We ran HSE06 + Boltzmann transport with a constant mean free path on NiSi (Pmmn) (crystal structure from r²SCAN, cell edges a, b, c in order of increasing length) (remark: the same calculation in r2SCAN missed its lab check; the mean Hall coefficient's sign depends on the scattering that is assumed) and found that its weak-field ordinary Hall coefficient at 295 K with the magnetic field along the a axis is -1.52 ×10⁻¹⁰ m³/C, its ordinary Hall coefficient for B ∥ b and ωcτ ≪ 1 at 295 K (RH < 0 for electrons) is -3.95 ×10⁻¹⁰ m³/C, its ordinary Hall coefficient R0 in the low-field limit (T = 295 K, H ∥ c, negative for electrons) is 0.303 ×10⁻¹⁰ m³/C and its ordinary Hall effect (OHE) coefficient averaged over orientations at 295 K (weak field, negative for electrons) is -1.72 ×10⁻¹⁰ m³/C. When the reaction Sc(CH3CH(CH2)CH3)Br2* → Sc(CH3C(CH2)CH3)Br2* + H* on Al/Sc-terminated Al3Sc(111) is calculated with r2SCAN+rVV10//rev-vdW-DF2 (remark: this method puts whole depositions too far uphill), the energy of reaction with all species adsorbed separately is -0.10 eV. When the S interstitial in Ta (Im-3m) is calculated with PBEsol (remark: not checked against measurements), the relative formation energy of S (most stable site = 0) is 0.00 eV. We ran HSE06 (partly with r2SCAN force constants) + T-matrix and Boltzmann transport on an Y substitutional in diamond cubic Si (Fd-3m) (charge state +1, off-center Y, free-carrier scattering neglected) (remark: the same calculation in r2SCAN missed its lab check on dopants that give free carriers; rough, as it's largely extrapolated to long waves; rough, as its electronic state depends on the k-points) and found that its lattice thermal conductivity (LTC) with 1 × 10^21 defects/cm^3 at T = 300 K is 18.8 W/(m K). When the silicon adatom on the Pd termination of Fe2P-type Pd2Si(10-11) (most stable termination, unreconstructed) is calculated with RPBE + transition-state theory with r2SCAN vibrations (remark: the same calculation in r2SCAN missed its lab check on pure metals' adatoms; the vibrations may not be converged with the k-points; the crystal distorts easily, so it may depend on the cell; may be far off, as the crystal is nearly unstable; the path runs obliquely to this direction), the log10 of the surface-defect hopping diffusivity in cm²/s at 300 °C, parallel to [010] is -7.7, the decimal logarithm of the thickness-weighted surface mass diffusivity δD in cm³/s at 100 °C, [010] direction, in the stoichiometric crystal is -30.0, the decimal logarithm of the thickness-weighted surface mass diffusivity δD in cm³/s at 300 °C, [010] direction, in the stoichiometric crystal is -23.2 and the decimal logarithm of the thickness-weighted surface mass diffusivity δD in cm³/s at 400 °C, [010] direction, in the stoichiometric crystal is -21.4. When the electron-attachment-induced cleavage of vapor-phase SiH3(NiPr2) into neutral SiH2(NiPr2) and the atomic hydrogen anion is calculated with CCSD(T)//ωB97X-D3(BJ) (remark: not checked against measurements), the minimum energy thermochemically required for the reaction at 0 K is 3.06 eV. We ran DD-RSH-CAM on a Ru atom occupying an As lattice site in As2Se3 (C2/m) (4i Wyckoff site, 6 Se neighbours, mean distance 2.68 Å) (remark: this charge state isn't settled) and found that its nearest-neighbour Ru–Se distance, charge state -1 is 2.48 Å and its magnitude of the Ru displacement from its lattice site for defect charge -1 is 0.19 Å. When an In atom (with a share of the trapped electrons; neighbours O at 2.23, 2.24 and 2.33 Å; nearest metal Zn at 3.00 Å; 2.3 Å from the defect) at an O vacancy holding one H (charge -1; as H on metal; the missing O was bonded to 3 In and 1 Ga; nearest metals Ga at 2.3 Å, In at 2.3 Å, In at 2.4 Å, In at 2.5 Å and Zn at 3.1 Å) in amorphous oxide with a metal composition of In:Ga:Zn = 1:2:1 is calculated with LAK ΔSCF on r2SCAN geometries (remark: not checked against measurements; a learned potential made the glass; it may ionize in a larger cell; metals trap two of the electrons, and in HSE06 such forms are almost never as stable as charge +1; includes a lasting rearrangement of the glass; without the cell's charged background, about 0.2 eV higher per unit of positive charge), the In 3d chemical shift in binding energy, referenced to the average of all In sites in the defect-free film is -0.61 eV. When the reaction O-SiH3* + H2O2 → O-SiH2(OOH)* + H2 (co-reactant's ligand exchange; following O-H* + SiH3(NiPr2) → O-SiH3* + HNiPr2; the grafted Si is bonded to one O of the surface) on hydroxylated α-cristobalite SiO2(101) with 4.9 single silanols per nm² (1.63 nm² slab cell) is calculated with r2SCAN+rVV10, the d(Si-O) of the new bond, product is 1.67 Å. When the initial uptake of tricarbonyl(trimethylenemethane)ruthenium after the inhibitor ethanol (100 Pa; a full layer wherever it stays) on bare (100)-oriented TiN relative to amorphous Si3N4 with surface group densities of 4.3 nm⁻² for NH2 and 4.3 nm⁻² for NH (precursor partial pressure 10 Pa) is calculated with transition-state theory on optB88-vdW//r2SCAN+rVV10 (no better than guessing on published processes) (remark: r2SCAN+rVV10 missed its lab check on sticking probabilities; first steps on ideal surfaces, not a film's selectivity; one patch of a glass that a learned potential made; the limits are for a further step that takes 1 s or no time; the slab has a lower form; this approach missed its lab check on selectivity; uptake on Si3N4 is rough; uptake on TiN(100) may be too low), the lower limit of log10 of the uptake rate on TiN(100) over that on Si3N4 at 150 °C is -21.7, the lower limit of log10 of the uptake rate on TiN(100) over that on Si3N4 at 250 °C is -18.6, the lower limit of log10 of the uptake rate on TiN(100) over that on Si3N4 at 350 °C is -17.7, the upper bound of the log10 uptake-rate ratio of TiN(100) to Si3N4 at 150 °C is -16.8, the upper bound of the log10 uptake-rate ratio of TiN(100) to Si3N4 at 250 °C is -13.3 and the upper bound of the log10 uptake-rate ratio of TiN(100) to Si3N4 at 350 °C is -10.9. We ran r²SCAN on a Zn atom (bonded to 4 O; 3.59 Å from the defect) at an O vacancy (charge 0; the missing O was bonded to 3 In and 1 Ga; nearest metals In at 1.9 Å, In at 2.0 Å, In at 2.5 Å, Ga at 2.5 Å and Ga at 2.9 Å) in InGaZnO4 (amorphous) (remark: such values missed their lab check; a learned potential made the glass) and found that its ⁶⁷Zn NMR quadrupolar coupling parameter C_Q is 23.4 MHz and its EFG asymmetry parameter η is 0.45. We ran rev-vdW-DF2 on Ti_Si in IrSi(011) (Si termination, depth 2.7 Å) (lattice constants ordered b < a < c) and found that its Ti height above the topmost atoms of the clean surface is -2.41 Å, its Δr(Ti) relative to the lattice site is 0.27 Å, its nearest-neighbor Ti–Ir distance is 2.40 Å, its nearest-neighbor Ti–Si distance is 2.87 Å, its net charge on titanium (Bader partitioning) is 1.45 e and its maximum relaxation distance of any host atom is 0.39 Å. We ran r2SCAN+rVV10 on the reaction [I]* + Hf(NMe2)4 → NMe2* + [I]Hf(NMe2)3 (Hf(NMe2)4 = tetrakis(dimethylamido)hafnium) at a full inhibitor layer of iodoethane (bound by EtI → C2H4* + I* + ½ H2; 2.7 per nm²) on bare W(110) slab (lateral cell area: 1.48 nm²) (remark: not checked against measurements; an unconfirmed saddle) and found that its transition-state energy relative to the separated reactants is 0.81 eV and its energy barrier with respect to the adsorbed state is 1.63 eV. When a slab model of the orthorhombic Pca21 ZrO2 (111) surface (free-standing, 10 cation layers) (bare slab, polar direction along c) is calculated with r2SCAN+rVV10 (remark: not checked against measurements; the k-mesh can miss a band edge), the ionization potential of the positively poled surface is 3.87 eV, the ionization energy (IE) at the face with negative polarization charge is 7.17 eV, the electron affinity (EA) on the face with positive polarisation charge is 2.84 eV, the E_vac − E_CBM at the negative polar face is 6.14 eV and the calculated band gap Eg (counting any surface states) is 1.03 eV. When cyclo[CH2CH2CH2CH2CH2CH2CHCH]* + * → cyclo[CH2CH2CH2CHCH2CH2CHCH]* + H* over Cu(111) is calculated with harmonic transition-state theory on RPBE//rev-vdW-DF2, the log10 of the reverse rate coefficient in s⁻¹ per surface site at 300 °C, for unit coverages of the reacting species is 10.3 and the log10 of the reaction probability per incident gas molecule at 300 °C is -22.8. When the gas-phase dissociative ionization e⁻ + Se(OMe) → Se⁺ + OCH3 + 2 e⁻ is calculated with PBE0-D3(BJ)//ωB97X-D3(BJ) (remark: not checked against measurements), the minimum energy thermochemically required for the reaction at 0 K is 12.04 eV. When a surface Ru atom (bonded to H, 6 Al and 4 Ru, and to C of the adsorbate; 0.1 Å above the adsorbate-free surface's top heavy atom) beside intact adsorbed pyridine on bare (110) face of RuAl (at a coverage of 1.00/nm²) is calculated with RPBE ΔSCF on r2SCAN+rVV10 geometries (remark: its lab check passed, but had no case like this), the Ru 3d5/2 relative binding energy (substrate line set to zero) is 0.10 eV. We ran transition-state theory on optB88-vdW//r2SCAN+rVV10 on the reaction Mo(cht)(CO)3 → Mo(cht)(CO)2* + CO (Mo(cht)(CO)3 = tricarbonyl(cycloheptatriene)molybdenum) at a full inhibitor layer of bis(dimethylamino)dimethylsilane (bound by SiMe2(NMe2)2 + H* → SiC4H12N* + C2H7N; 1.8 per nm²) on amorphous Al2O3 with 7.2 OH per nm² (1.11 nm² cell, gas at 10 Pa) (remark: not checked against measurements; from a constrained structure, not a true saddle; one patch of a glass that a learned potential made; the constraint may raise the top; the slab has a lower form; with estimated vibrations) and found that its log10 k_fwd (k_fwd in s⁻¹, adsorbed reactant) at 250 °C is -11.7. When monoclinic (P21/c) ZrO2 where Al and Ti occupy 12.5% and 6.25% of the cation sites and compensating vacancies occupy 3.12% of the O sites (unstressed, disorder represented by a single Zr26Al4Ti2O62 quasirandom cell) is calculated with r2SCAN+rVV10 (remark: not checked against measurements), the ΔE relative to the polar Pca2_1 phase is -41.6 meV per formula unit. We ran B2GP-PLYP-D3(BJ)//ωB97X-D3(BJ) on the gas-phase dissociative electron attachment e⁻ + Se(iPr)2 → Se(iPr) + iPr⁻ (remark: not checked against measurements) and found that its minimum energy thermochemically required for the reaction at 0 K is 2.85 eV. When HF2⁻-induced Si–C bond scission in Si(OH)2F–CH3 (low-k OSG cluster model) in aqueous solution (3 extra explicit H2O, [etchant] = 1 M, direct route, no adduct) is calculated with ωB97M-V/SMD//B3LYP-D4 (remark: this method missed its lab check), the Gibbs free energy of activation ΔG‡ at 25 °C for the greatest climb from the reactants or any previously reached minimum is 142.7 kJ/mol, the decadic logarithm of the Eyring–Polanyi rate per bond in s⁻¹ at 25 °C with etchant at 1 mol dm⁻³ is -12.2 and the base-10 logarithm of the second-order rate constant per bond in L/(mol·s) from the Eyring equation at 25 °C and infinite dilution is -12.2. We ran r2SCAN+rVV10 on an isolated slab with 8 metal-atom layers built from bulk P21/c HfO2 in the (-101) orientation (-3% equibiaxial strain, adsorbate-free) (remark: not checked against measurements) and found that its γ_surf (mean of both faces, relative to the equally strained crystal) is 1.79 J m-2, its ΔE vs. unstrained bulk m-phase (P21/c) is 528.4 meV per cation, its relative energy of the identically strained bulk counterpart (unstrained monoclinic P21/c bulk taken as zero) is 71.7 meV per cation and its abs(E_vac(top face) − E_vac(bottom face)) is 0.00 eV. When Ru_i migration in TiC (Fm-3m) is calculated with r²SCAN, the Bader charge of Ru in the lowest-energy configuration is -0.43 e, the local magnetic moment on Ru in the most stable configuration is 0.0 Bohr magnetons, the defect relaxation volume in the ground state is 20.9 Å3, the nearest ruthenium-carbon separation in the lowest-energy state is 2.20 Å and the nearest ruthenium-titanium separation in the lowest-energy state is 2.20 Å. When COS adsorbate on a hydroxylated TiO2(001) anatase surface with a terminal OH coverage of 4.7 per nm² (associative (non-dissociative) adsorption at 0.78 nm⁻²) is calculated with r2SCAN+rVV10 (remark: not checked against measurements; the real surface's reconstruction is left out), the adsorption energy, negative when adsorption is favourable is -0.42 eV. When a C atom (in C6H18N3Si; bonded to 3 H and N; C-N 1.48 Å; one of 5 alike) of reacted SiH(NMe2)3 (split into C6H18N3Si (on Ir) and H (on Ir)) on bare Ir(111) (coverage 0.98 per nm²) is calculated with RPBE ΔSCF on r2SCAN+rVV10 geometries (remark: not checked against measurements; other products may be lower), the C 1s XPS chemical shift vs. gas-phase SiH[N(CH3)2]3 (C bonded to 3 H and N) after adding the surface's pre-adsorption work function is -0.32 eV. We ran rev-vdW-DF2 on the reaction CC(CF3)O* → CF3CO* + C* on Rh(211) (remark: not checked against measurements) and found that its energy of reaction with all species adsorbed separately is -0.10 eV. We ran RPBE//rev-vdW-DF2 on cyclo[CH(SiI)CHCHCHCH] adsorbed on Si-terminated tetragonal MoSi2(112) (remark: the same calculation in rev-vdW-DF2 missed its lab check) and found that its ΔE_form (ref. HI(g), SiH4(g), CH4(g), H2(g)) is 5.42 eV. When wurtzite ZnO with uncompensated vacancies on 4.17% of the O sites (stress-free, Zn48O46 cell) is calculated with LDA (remark: not checked against measurements), the √(C33^D/ρ) is 6.25 km/s. When the vapor-phase conversion of Pt(CH3)2(CO)2 and Zn(C2H5)2 into Pt(C2H5)(CH3)(CO)2 and Zn(C2H5)(CH3) by exchange of ligands is calculated with ωB97X-D3(BJ), the internuclear separation of the reacting Pt–C bond in the first reactant is 2.09 Å, the MBO of the reacting Pt–C bond in reactant 1 is 0.88, the Hirshfeld charge of Pt in the first reactant is 0.27 e, the length of the zinc–carbon bond that reacts in the second reactant is 1.96 Å, the Mayer bond order (MBO) of the reactive Zn–C bond in the second reactant is 0.97 and the Hirshfeld (stockholder) charge of zinc in the second reactant is 0.48 e. When the gas-phase ion-pair formation e⁻ + MoO2Cl(OMe) → MoOCl(OMe)⁺ + O⁻ + e⁻ is calculated with B2GP-PLYP-D3(BJ)//ωB97X-D3(BJ) (remark: not checked against measurements), the minimum energy thermochemically required for the reaction at 0 K is 13.22 eV. When a F atom occupying an O lattice site in ZrSiO4 (I41/amd) (most stable geometry for each charge state) is calculated with DD-r2SCAN (remark: not checked against measurements), the lowest of the three principal elastic dipole components, charge +1, Fermi level pinned to the VBM (positive = lattice dilation) is -1.2 eV, the middle principal elastic dipole moment at charge +1, Fermi level at VBM (sign convention: positive expands the crystal) is 1.0 eV and the largest elastic dipole eigenvalue at charge +1, Fermi energy at the valence-band maximum (positive if the lattice expands) is 4.9 eV. When C in an interstice of the coincidence-type interphase boundary between (110)-oriented tetragonal WSi2 and (0001)-oriented, Ta-terminated WC-type TaN (one solute per 0.71 nm² of interface, lattice-matched at 4:9 surface cells with a 0.2° twist, mismatch strain of 3.1% and 2.3% taken up by TaN) is calculated with RPBE (remark: the same calculation in r2SCAN missed its lab check; an idealized interface, with no sites tried inside the TaN; the conductor would break within itself first), the Rice-Wang embrittlement energy per solute atom, signed negative for embrittlers and positive for cohesion enhancers, solute ending up on the WSi2 fracture surface is -0.13 eV.